First-principles data

## CaPbZr2O6 (calcium lead zirconium oxide) (Pmc2_1), temperature: 300
HSE results
HSE06 BTE lattice thermal conductivity κL in the best-conducting direction at 300 K: 1.69 W/m-K
mean lattice contribution to the thermal conductivity at 300 K with all elements monoisotopic (Boltzmann equation, HSE06): 1.57 W/m-K
four-phonon scattering fraction for heat-carrying phonons at 300 K (BTE, HSE06): 13.4 %
Λ50 at 300 K (phonon BTE, HSE06): 4.2 nm
κL along a at 300 K (HSE06, BTE): 1.39 W/m-K
phononic thermal conductivity κph parallel to the crystallographic b axis at 300 K from the BTE at the HSE06 level: 1.60 W/m-K

## MgGa2GeN4 (Cmc2_1), temperature: 300
HSE results
HSE06 BTE lattice thermal conductivity κL in the best-conducting direction at 300 K: 98.59 W/m-K
mean lattice contribution to the thermal conductivity at 300 K with all elements monoisotopic (Boltzmann equation, HSE06): 95.47 W/m-K
four-phonon scattering fraction for heat-carrying phonons at 300 K (BTE, HSE06): 2.4 %
Λ50 at 300 K (phonon BTE, HSE06): 478.8 nm
κL along a at 300 K (HSE06, BTE): 82.31 W/m-K
phononic thermal conductivity κph parallel to the crystallographic b axis at 300 K from the BTE at the HSE06 level: 85.04 W/m-K

## anticotunnite lithium oxide
HSE results
HSE06 BTE lattice thermal conductivity κL in the best-conducting direction at 300 K: 4.11 W/m-K

## CuBe2BSe4 (I-42m), temperature: 300
HSE results
HSE06 BTE lattice thermal conductivity κL in the best-conducting direction at 300 K: 18.78 W/m-K
mean lattice contribution to the thermal conductivity at 300 K with all elements monoisotopic (Boltzmann equation, HSE06): 20.04 W/m-K
four-phonon scattering fraction for heat-carrying phonons at 300 K (BTE, HSE06): 8.1 %
Λ50 at 300 K (phonon BTE, HSE06): 183.3 nm
κL along a at 300 K (HSE06, BTE): 18.08 W/m-K
phononic thermal conductivity κph parallel to the crystallographic b axis at 300 K from the BTE at the HSE06 level: 18.08 W/m-K

## sphalerite (zinc sulfide), temperature: 300
HSE results
HSE06 BTE lattice thermal conductivity κL in the best-conducting direction at 300 K: 35.46 W/m-K
mean lattice contribution to the thermal conductivity at 300 K with all elements monoisotopic (Boltzmann equation, HSE06): 39.56 W/m-K
four-phonon scattering fraction for heat-carrying phonons at 300 K (BTE, HSE06): 17.5 %
Λ50 at 300 K (phonon BTE, HSE06): 305.5 nm
κL along a at 300 K (HSE06, BTE): 35.46 W/m-K
phononic thermal conductivity κph parallel to the crystallographic b axis at 300 K from the BTE at the HSE06 level: 35.46 W/m-K
experiment: thermal conductivity = 0.26 W/(cm K) (zincblende, 300 K)

## InAlN2 (P-4m2), temperature: 300
HSE results
HSE06 BTE lattice thermal conductivity κL in the best-conducting direction at 300 K: 130.03 W/m-K
mean lattice contribution to the thermal conductivity at 300 K with all elements monoisotopic (Boltzmann equation, HSE06): 115.63 W/m-K
four-phonon scattering fraction for heat-carrying phonons at 300 K (BTE, HSE06): 4.0 %
Λ50 at 300 K (phonon BTE, HSE06): 264.2 nm
κL along a at 300 K (HSE06, BTE): 130.03 W/m-K
phononic thermal conductivity κph parallel to the crystallographic b axis at 300 K from the BTE at the HSE06 level: 130.03 W/m-K

## Ca2TaNbO4F2 (Pma2), temperature: 300
HSE results
HSE06 BTE lattice thermal conductivity κL in the best-conducting direction at 300 K: 15.13 W/m-K
mean lattice contribution to the thermal conductivity at 300 K with all elements monoisotopic (Boltzmann equation, HSE06): 10.77 W/m-K
four-phonon scattering fraction for heat-carrying phonons at 300 K (BTE, HSE06): 8.5 %
Λ50 at 300 K (phonon BTE, HSE06): 28.0 nm
κL along a at 300 K (HSE06, BTE): 13.81 W/m-K
phononic thermal conductivity κph parallel to the crystallographic b axis at 300 K from the BTE at the HSE06 level: 2.64 W/m-K

## MgAl2SiN4 (Pmn2_1), temperature: 300
HSE results
HSE06 BTE lattice thermal conductivity κL in the best-conducting direction at 300 K: 107.69 W/m-K
mean lattice contribution to the thermal conductivity at 300 K with all elements monoisotopic (Boltzmann equation, HSE06): 107.72 W/m-K
four-phonon scattering fraction for heat-carrying phonons at 300 K (BTE, HSE06): 2.1 %
Λ50 at 300 K (phonon BTE, HSE06): 263.0 nm
κL along a at 300 K (HSE06, BTE): 99.87 W/m-K
phononic thermal conductivity κph parallel to the crystallographic b axis at 300 K from the BTE at the HSE06 level: 101.96 W/m-K

## ordered MgTe0.8S0.2 (I-4m2), temperature: 300
HSE results
HSE06 BTE lattice thermal conductivity κL in the best-conducting direction at 300 K: 9.12 W/m-K
mean lattice contribution to the thermal conductivity at 300 K with all elements monoisotopic (Boltzmann equation, HSE06): 8.45 W/m-K
four-phonon scattering fraction for heat-carrying phonons at 300 K (BTE, HSE06): 14.8 %
Λ50 at 300 K (phonon BTE, HSE06): 89.2 nm
κL along a at 300 K (HSE06, BTE): 9.12 W/m-K
phononic thermal conductivity κph parallel to the crystallographic b axis at 300 K from the BTE at the HSE06 level: 9.12 W/m-K

## CsHf2V3O12 (R-3c), temperature: 300
HSE results
HSE06 BTE lattice thermal conductivity κL in the best-conducting direction at 300 K: 1.43 W/m-K
mean lattice contribution to the thermal conductivity at 300 K with all elements monoisotopic (Boltzmann equation, HSE06): 1.35 W/m-K
four-phonon scattering fraction for heat-carrying phonons at 300 K (BTE, HSE06): 22.5 %
Λ50 at 300 K (phonon BTE, HSE06): 6.8 nm
κL along a at 300 K (HSE06, BTE): 1.32 W/m-K
phononic thermal conductivity κph parallel to the crystallographic b axis at 300 K from the BTE at the HSE06 level: 1.32 W/m-K

## Ag2ZnGeTe4 (I-4), temperature: 300
HSE results
HSE06 BTE lattice thermal conductivity κL in the best-conducting direction at 300 K: 1.61 W/m-K
mean lattice contribution to the thermal conductivity at 300 K with all elements monoisotopic (Boltzmann equation, HSE06): 1.59 W/m-K
four-phonon scattering fraction for heat-carrying phonons at 300 K (BTE, HSE06): 21.7 %
Λ50 at 300 K (phonon BTE, HSE06): 84.7 nm
κL along a at 300 K (HSE06, BTE): 1.56 W/m-K
phononic thermal conductivity κph parallel to the crystallographic b axis at 300 K from the BTE at the HSE06 level: 1.56 W/m-K

## K2Na2BeP2 (C2/m), temperature: 300
HSE results
HSE06 BTE lattice thermal conductivity κL in the best-conducting direction at 300 K: 2.08 W/m-K
mean lattice contribution to the thermal conductivity at 300 K with all elements monoisotopic (Boltzmann equation, HSE06): 1.79 W/m-K
four-phonon scattering fraction for heat-carrying phonons at 300 K (BTE, HSE06): 11.0 %
Λ50 at 300 K (phonon BTE, HSE06): 16.1 nm
κL along a at 300 K (HSE06, BTE): 1.49 W/m-K
phononic thermal conductivity κph parallel to the crystallographic b axis at 300 K from the BTE at the HSE06 level: 2.08 W/m-K

## SrCuSF (P4/nmm)
HSE results
HSE06 BTE lattice thermal conductivity κL in the best-conducting direction at 300 K: 2.47 W/m-K

## Cd2In4Sn2AsP7 (Cm), temperature: 300
HSE results
HSE06 BTE lattice thermal conductivity κL in the best-conducting direction at 300 K: 26.63 W/m-K
mean lattice contribution to the thermal conductivity at 300 K with all elements monoisotopic (Boltzmann equation, HSE06): 26.00 W/m-K
four-phonon scattering fraction for heat-carrying phonons at 300 K (BTE, HSE06): 17.9 %
Λ50 at 300 K (phonon BTE, HSE06): 473.4 nm
κL along a at 300 K (HSE06, BTE): 26.01 W/m-K
phononic thermal conductivity κph parallel to the crystallographic b axis at 300 K from the BTE at the HSE06 level: 24.27 W/m-K

## La3CuO6 (lanthanum copper oxide) (P2/m)
HSE results
HSE06 BTE lattice thermal conductivity κL in the best-conducting direction at 300 K: 5.42 W/m-K

## ordered In0.25Ga0.75As (Pmn2_1)
HSE results
HSE06 BTE lattice thermal conductivity κL in the best-conducting direction at 300 K: 20.17 W/m-K

## ThAsH (P-6m2), temperature: 300
HSE results
HSE06 BTE lattice thermal conductivity κL in the best-conducting direction at 300 K: 28.22 W/m-K
mean lattice contribution to the thermal conductivity at 300 K with all elements monoisotopic (Boltzmann equation, HSE06): 26.89 W/m-K
four-phonon scattering fraction for heat-carrying phonons at 300 K (BTE, HSE06): 6.7 %
Λ50 at 300 K (phonon BTE, HSE06): 97.4 nm
κL along a at 300 K (HSE06, BTE): 28.22 W/m-K
phononic thermal conductivity κph parallel to the crystallographic b axis at 300 K from the BTE at the HSE06 level: 28.22 W/m-K

## MgNiO2 (magnesium nickel oxide) (P4/mmm), temperature: 300
HSE results
remark: without scattering by spins
HSE06 BTE lattice thermal conductivity κL in the best-conducting direction at 300 K: 44.24 W/m-K
mean lattice contribution to the thermal conductivity at 300 K with all elements monoisotopic (Boltzmann equation, HSE06): 45.05 W/m-K
κL along a at 300 K (HSE06, BTE): 44.24 W/m-K
phononic thermal conductivity κph parallel to the crystallographic b axis at 300 K from the BTE at the HSE06 level: 44.24 W/m-K
c-axis lattice thermal conductivity at 300 K from the Boltzmann transport equation with HSE06: 39.96 W/m-K

## Zn3Al2Ge3P8 (P-4), temperature: 300
HSE results
HSE06 BTE lattice thermal conductivity κL in the best-conducting direction at 300 K: 30.18 W/m-K
mean lattice contribution to the thermal conductivity at 300 K with all elements monoisotopic (Boltzmann equation, HSE06): 30.44 W/m-K
four-phonon scattering fraction for heat-carrying phonons at 300 K (BTE, HSE06): 6.2 %
Λ50 at 300 K (phonon BTE, HSE06): 442.9 nm
κL along a at 300 K (HSE06, BTE): 30.18 W/m-K
phononic thermal conductivity κph parallel to the crystallographic b axis at 300 K from the BTE at the HSE06 level: 30.18 W/m-K

## zinc germanium arsenide (P-4m2), temperature: 300
HSE results
HSE06 BTE lattice thermal conductivity κL in the best-conducting direction at 300 K: 27.61 W/m-K
mean lattice contribution to the thermal conductivity at 300 K with all elements monoisotopic (Boltzmann equation, HSE06): 26.35 W/m-K
four-phonon scattering fraction for heat-carrying phonons at 300 K (BTE, HSE06): 9.8 %
Λ50 at 300 K (phonon BTE, HSE06): 192.0 nm
κL along a at 300 K (HSE06, BTE): 27.61 W/m-K
phononic thermal conductivity κph parallel to the crystallographic b axis at 300 K from the BTE at the HSE06 level: 27.61 W/m-K
experiment: ZnGeAs2 (I-42d): thermal conductivity = 0.11 W/(cm K), or 11 W/(m K) (300 K)

## potassium cuprate(III) (Pmmm), temperature: 300
HSE results
HSE06 BTE lattice thermal conductivity κL in the best-conducting direction at 300 K: 27.64 W/m-K
mean lattice contribution to the thermal conductivity at 300 K with all elements monoisotopic (Boltzmann equation, HSE06): 11.05 W/m-K
four-phonon scattering fraction for heat-carrying phonons at 300 K (BTE, HSE06): 20.1 %
Λ50 at 300 K (phonon BTE, HSE06): 9.7 nm
κL along a at 300 K (HSE06, BTE): 27.64 W/m-K
phononic thermal conductivity κph parallel to the crystallographic b axis at 300 K from the BTE at the HSE06 level: 2.44 W/m-K

## calcite-type GaBO3 (R-3c), temperature: 300
HSE results
HSE06 BTE lattice thermal conductivity κL in the best-conducting direction at 300 K: 15.89 W/m-K
mean lattice contribution to the thermal conductivity at 300 K with all elements monoisotopic (Boltzmann equation, HSE06): 15.94 W/m-K
four-phonon scattering fraction for heat-carrying phonons at 300 K (BTE, HSE06): 3.0 %
Λ50 at 300 K (phonon BTE, HSE06): 34.7 nm
κL along a at 300 K (HSE06, BTE): 15.52 W/m-K
phononic thermal conductivity κph parallel to the crystallographic b axis at 300 K from the BTE at the HSE06 level: 15.52 W/m-K

## TlBaLaSc2Se2S4 (P-1)
HSE results
HSE06 BTE lattice thermal conductivity κL in the best-conducting direction at 300 K: 1.05 W/m-K

## LaY7O12 (lanthanum yttrium oxide) (C2/c)
HSE results
HSE06 BTE lattice thermal conductivity κL in the best-conducting direction at 300 K: 7.90 W/m-K